According to PBEsol, the (210) face of Ti6AuIn (space group Pm-3) has a surface energy γ of 2.13 J/m2.